Formula	Symmetry	Theory	Electrons per atom (filled shells, Nb 4d)	Band centre from the Fermi level (filled shells, Nb 4d) [eV]	Electrons per atom (filled shells, Rh 4d)	Band centre from the Fermi level (filled shells, Rh 4d) [eV]	Electrons per atom (filled shells, Zn 3d)	Band centre from the Fermi level (filled shells, Zn 3d) [eV]
intermetallic NbRhZn2	Pmmn	r2SCAN	4.6	-2.69	8.4	-3.38	9.9	-7.73